Calculated properties

With HSE06 with spin–orbit coupling, we obtain for Sr2Zn2O2TeS (space group P3m1) a undoped Seebeck coefficient (a, 600 K) of -14 μV/K and a undoped Seebeck coefficient (c, 600 K) of -1220 μV/K. Calculations on Ir-193 Moessbauer spectrometry of BaCa3Ir (space group P63/mmc) with r2SCAN yield a quadrupole splitting (Ir) of -3.22 mm/s, a field gradient Vzz (Ir) of -20.9 ×10²¹ V/m² and a field gradient's asymmetry (Ir) of 0.00.